According to DFT-r2SCAN, CuCdAlTe3 [Cm] has a ⟨dNN⟩ (Te site, 4-fold coordination) of 2.691 Å.